With HSE, we obtain for a Mg substitutional on Ga (MgGa) in ZnInGaO4 (No. 160) (with the pure elements as reservoirs) (remark: a lower state may be missing; not checked against measurements) a ΔHf (EF = E_VBM + Eg/2) of -0.13 eV, a thermodynamically stable charge state at EF = E_VBM + Eg/2 of -1 e, a formation energy at the VBM for charge state +1 of 0.40 eV, a formation energy at the VBM for charge state 0 of 0.82 eV and a formation energy at the VBM for charge state -1 of 1.38 eV. With rev-vdW-DF2 with HSE06 band edges, we obtain for a W interstitial (W_i) in InAl7N8 (No. 8) (an ordered alloy, with the pure elements as reservoirs) (remark: a lower state may be missing; not checked against measurements) a ΔHf (EF = E_VBM + Eg/2) of 8.56 eV and a thermodynamically stable charge state at EF = E_VBM + Eg/2 of 2 e. With HSE, we obtain for a Sb substitutional on Zn (SbZn) in ZnSe (with the pure elements as reservoirs) (remark: not checked against measurements) a ΔHf (EF = E_VBM + Eg/2) of 3.00 eV, a thermodynamically stable charge state at EF = E_VBM + Eg/2 of 1 e, a formation energy at the VBM for charge state +2 of 1.41 eV, a formation energy at the VBM for charge state +1 of 1.78 eV and a formation energy at the VBM for charge state 0 of 3.64 eV. With HSE, we obtain for a P interstitial (P_i) in anatase (TiO2) (with the pure elements as reservoirs) (remark: a lower state may be missing; an unsure finite-size correction; not checked against measurements) a ΔHf (EF = E_VBM + Eg/2) of -6.88 eV, a thermodynamically stable charge state at EF = E_VBM + Eg/2 of 5 e and a formation energy at the VBM for charge state +5 of -16.09 eV. Calculations on a Na interstitial (Na_i) in 4H-SiC (with the pure elements as reservoirs) with HSE (remark: a lower state may be missing; not checked against measurements) yield a ΔHf (EF = E_VBM + Eg/2) of 5.63 eV, a thermodynamically stable charge state at EF = E_VBM + Eg/2 of 1 e and a formation energy at the VBM for charge state +1 of 4.07 eV. Calculations on a Ni substitutional on Ga (NiGa) in GaP (with the pure elements as reservoirs) with HSE (remark: a hybrid suits this metal reservoir poorly; not checked against measurements) yield a ΔHf (EF = E_VBM + Eg/2) of 0.93 eV, a thermodynamically stable charge state at EF = E_VBM + Eg/2 of -1 e, a formation energy at the VBM for charge state 0 of 1.66 eV, a formation energy at the VBM for charge state -1 of 2.06 eV and a formation energy at the VBM for charge state -2 of 3.74 eV. With r²SCAN with HSE06 band edges, we obtain for a P interstitial (P_i) in GaAs (with the pure elements as reservoirs) (remark: a lower state may be missing; not checked against measurements) a ΔHf (EF = E_VBM + Eg/2) of 3.44 eV and a thermodynamically stable charge state at EF = E_VBM + Eg/2 of 1 e. With rev-vdW-DF2 with HSE06 band edges, we obtain for a Bi substitutional on Y (BiY) in bixbyite Y2O3 (on the 8a site with 6 O neighbours at a mean 2.28 Å, with the pure elements as reservoirs) (remark: not checked against measurements) a ΔHf (EF = E_VBM + Eg/2) of 6.28 eV and a thermodynamically stable charge state at EF = E_VBM + Eg/2 of 0.00 e. With HSE, we obtain for a C interstitial (C_i) in tetragonal rutile SnO2 (with the pure elements as reservoirs) (remark: a lower state may be missing; not checked against measurements) a ΔHf (EF = E_VBM + Eg/2) of 0.71 eV, a thermodynamically stable charge state at EF = E_VBM + Eg/2 of 4 e and a formation energy at the VBM for charge state +4 of -5.01 eV. Calculations on a vanadium substitutional on Zr in t-ZrO2 (with the pure elements as reservoirs) with HSE (remark: a hybrid suits this metal reservoir poorly; not checked against measurements) yield a ΔHf (EF = E_VBM + Eg/2) of 3.60 eV, a thermodynamically stable charge state at EF = E_VBM + Eg/2 of 0.00 e, a formation energy at the VBM for charge state +1 of 0.89 eV, a formation energy at the VBM for charge state 0 of 3.60 eV, a formation energy at the VBM for charge state -1 of 6.48 eV and a formation energy at the VBM for charge state -2 of 11.31 eV. Calculations on a Ni substitutional on In (NiIn) in InSb (with the pure elements as reservoirs) with rev-vdW-DF2 with HSE06 band edges (remark: an unsure finite-size correction; not checked against measurements) yield a ΔHf (EF = E_VBM + Eg/2) of 1.25 eV and a thermodynamically stable charge state at EF = E_VBM + Eg/2 of -1 e. With rev-vdW-DF2 with HSE06 band edges, we obtain for a Cd substitutional on In (CdIn) in InAs (with the pure elements as reservoirs) (remark: not checked against measurements) a ΔHf (EF = E_VBM + Eg/2) of 0.81 eV and a thermodynamically stable charge state at EF = E_VBM + Eg/2 of -1 e. Calculations on a F substitutional on C (FC) in B4C (No. 8) (on the 2a site with 4 B neighbours at a mean 1.56 Å, with the pure elements as reservoirs) with HSE (remark: not checked against measurements) yield a ΔHf (EF = E_VBM + Eg/2) of 1.34 eV, a thermodynamically stable charge state at EF = E_VBM + Eg/2 of -1 e, a formation energy at the VBM for charge state +1 of -0.24 eV and a formation energy at the VBM for charge state -1 of 3.24 eV. Calculations on Ga on Pb's site in Pb2ZrTiO6 (R3m) (on the 3a site with 9 O neighbours at a mean 2.77 Å, with the pure elements as reservoirs) with r²SCAN with HSE06 band edges (remark: not checked against measurements) yield a ΔHf (EF = E_VBM + Eg/2) of 0.46 eV and a thermodynamically stable charge state at EF = E_VBM + Eg/2 of 1 e. Calculations on Cl on Se's site in 2H-WSe2 (P63/mmc) (with the pure elements as reservoirs) with rev-vdW-DF2 with HSE06 band edges (remark: not checked against measurements) yield a ΔHf (EF = E_VBM + Eg/2) of 0.63 eV and a thermodynamically stable charge state at EF = E_VBM + Eg/2 of 1 e. With rev-vdW-DF2 with HSE06 band edges, we obtain for a K interstitial (K_i) in 2H-MoS2 (with the pure elements as reservoirs) (remark: a lower state may be missing; not converged with the cell's size; not checked against measurements) a ΔHf (EF = E_VBM + Eg/2) of 0.94 eV and a thermodynamically stable charge state at EF = E_VBM + Eg/2 of 1 e. With rev-vdW-DF2 with HSE06 band edges, we obtain for interstitial As in β-MoSi2 (P6222) (with the pure elements as reservoirs) (remark: an unsure finite-size correction; a lower state may be missing; not checked against measurements) a ΔHf (EF = E_VBM + Eg/2) of 9.13 eV and a thermodynamically stable charge state at EF = E_VBM + Eg/2 of -1 e. With r²SCAN with HSE06 band edges, we obtain for a Ru substitutional on In (RuIn) in c-In2O3 (on the 8a site with 6 O neighbours at a mean 2.18 Å, with the pure elements as reservoirs) (remark: not checked against measurements) a ΔHf (EF = E_VBM + Eg/2) of 0.90 eV and a thermodynamically stable charge state at EF = E_VBM + Eg/2 of 2 e. Calculations on a P substitutional on Sb (PSb) in rhombohedral Sb2Te3 (with the pure elements as reservoirs) with HSE (remark: an unsure finite-size correction; not checked against measurements) yield a ΔHf (EF = E_VBM + Eg/2) of 0.88 eV, a thermodynamically stable charge state at EF = E_VBM + Eg/2 of 0.00 e and a formation energy at the VBM for charge state 0 of 0.88 eV. With rev-vdW-DF2 with HSE06 band edges, we obtain for a Ru substitutional on Hf (RuHf) in hafnon (HfSiO4) (with the pure elements as reservoirs) (remark: not checked against measurements) a ΔHf (EF = E_VBM + Eg/2) of 11.12 eV and a thermodynamically stable charge state at EF = E_VBM + Eg/2 of -1 e. With r²SCAN with HSE06 band edges, we obtain for a Si interstitial (Si_i) in tetragonal PbTiO3 (No. 99) (with the pure elements as reservoirs) (remark: a lower state may be missing; an unsure finite-size correction; not checked against measurements) a ΔHf (EF = E_VBM + Eg/2) of -1.00 eV and a thermodynamically stable charge state at EF = E_VBM + Eg/2 of 4 e. Calculations on As on C's site in Si2CN4 (Aea2) (with the pure elements as reservoirs) with rev-vdW-DF2 with HSE06 band edges (remark: not converged with the cell's size; not checked against measurements) yield a ΔHf (EF = E_VBM + Eg/2) of 1.98 eV and a thermodynamically stable charge state at EF = E_VBM + Eg/2 of -1 e. With HSE, we obtain for a Na substitutional on Al (NaAl) in In3AlAs4 (No. 215) (an ordered alloy, with the pure elements as reservoirs) (remark: not checked against measurements) a ΔHf (EF = E_VBM + Eg/2) of 2.69 eV, a thermodynamically stable charge state at EF = E_VBM + Eg/2 of -2 e, a formation energy at the VBM for charge state 0 of 2.86 eV and a formation energy at the VBM for charge state -2 of 3.72 eV. Calculations on a Si substitutional on O (SiO) in cuprite Cu2O (with the pure elements as reservoirs) with rev-vdW-DF2 with HSE06 band edges (remark: not checked against measurements) yield a ΔHf (EF = E_VBM + Eg/2) of 3.39 eV and a thermodynamically stable charge state at EF = E_VBM + Eg/2 of 0.00 e. Calculations on Cr on Al's site in ScAl7N8 (Cm) (an ordered alloy, on the 2a site with 4 N neighbours at a mean 1.91 Å, with the pure elements as reservoirs) with rev-vdW-DF2 with HSE06 band edges (remark: not checked against measurements) yield a ΔHf (EF = E_VBM + Eg/2) of 3.01 eV and a thermodynamically stable charge state at EF = E_VBM + Eg/2 of 1 e. Calculations on interstitial Mn in zinc-blende GeSi (F-43m) (with the pure elements as reservoirs) with r²SCAN with HSE06 band edges (remark: a lower state may be missing; not checked against measurements) yield a ΔHf (EF = E_VBM + Eg/2) of 1.78 eV and a thermodynamically stable charge state at EF = E_VBM + Eg/2 of 1 e. With HSE, we obtain for interstitial Si in HfZrO4 (P-1) (an ordered alloy, with the pure elements as reservoirs) (remark: a lower state may be missing; not checked against measurements) a ΔHf (EF = E_VBM + Eg/2) of 0.21 eV, a thermodynamically stable charge state at EF = E_VBM + Eg/2 of 4 e, a formation energy at the VBM for charge state +4 of -10.69 eV, a formation energy at the VBM for charge state +2 of -3.51 eV and a formation energy at the VBM for charge state 0 of 5.20 eV. Calculations on a Sc substitutional on Si (ScSi) in sinoite (Si2ON2) (with the pure elements as reservoirs) with r²SCAN with HSE06 band edges (remark: not converged with the cell's size; not checked against measurements) yield a ΔHf (EF = E_VBM + Eg/2) of 0.13 eV and a thermodynamically stable charge state at EF = E_VBM + Eg/2 of -1 e. Calculations on a Ge substitutional on Ga (GeGa) in α-Ga2O3 (No. 167) (with the pure elements as reservoirs) with r²SCAN with HSE06 band edges (remark: not checked against measurements) yield a ΔHf (EF = E_VBM + Eg/2) of 0.23 eV and a thermodynamically stable charge state at EF = E_VBM + Eg/2 of 1 e. With rev-vdW-DF2 with HSE06 band edges, we obtain for a Be substitutional on Al (BeAl) in normal spinel MgAl2O4 (with the pure elements as reservoirs) (remark: not checked against measurements) a ΔHf (EF = E_VBM + Eg/2) of 2.88 eV and a thermodynamically stable charge state at EF = E_VBM + Eg/2 of -1 e. With r²SCAN with HSE06 band edges, we obtain for a Li interstitial (Li_i) in quartz (SiO2) (No. 154) (with the pure elements as reservoirs) (remark: a lower state may be missing; not checked against measurements) a ΔHf (EF = E_VBM + Eg/2) of -1.86 eV and a thermodynamically stable charge state at EF = E_VBM + Eg/2 of 1 e. With rev-vdW-DF2 with HSE06 band edges, we obtain for a Si substitutional on As (SiAs) in monoclinic As2Se3 (No. 14) (on the 4e site with 3 Se neighbours at a mean 2.42 Å, with the pure elements as reservoirs) (remark: not checked against measurements) a ΔHf (EF = E_VBM + Eg/2) of 0.22 eV and a thermodynamically stable charge state at EF = E_VBM + Eg/2 of 1 e.